With rev-vdW-DF2, we obtain for Er2SI2 [R-3m, rhombohedral] an average volume per atom of 29 Å³/atom.